Compound; System; Theory; Remark; Ga 2p3/2 binding energy (referenced to the vacuum level of the adsorbate-free surface, calibrated to one measured line) [eV]
hydroxylated m-ZrO2(-111) at a bridging OH coverage of 4.5 nm⁻²; "Ga atom (in C2H6Ga; bonded to 2 C, and to 2 O of the surface) of the adsorbed product of the step O-H* + GaMe3 → O-GaMe2* + CH4, areal coverage of 0.75 per square nanometer"; HSE06 ΔSCF on r2SCAN+rVV10 geometries; "its lab check passed, but had no case like this; its calibration, in a metal, may not carry over; the product may have lower forms"; 1121.32